| crystal | space group | functional | result |
|---|---|---|---|
| tetragonal AlGaAg<sub>2</sub>S<sub>4</sub> | I-4 | PBEsol | elastic constant C13 63.94 GPa; elastic constant C33 86.91 GPa; elastic constant C44 26.11 GPa; Poisson's ratio (Hill average) 0.367; longitudinal speed of sound in a polycrystal 4.821 km/s; transverse speed of sound in a polycrystal 2.208 km/s |
| tetragonal InSc<sub>2</sub>Mg | P4/mmm | PBEsol | elastic constant C13 55.56 GPa; elastic constant C33 85.40 GPa; elastic constant C44 62.86 GPa; Drude plasma energy (mean over directions) 3.328 eV; Drude plasma energy (in the basal plane) 3.586 eV; Drude plasma energy (along c) 2.740 eV |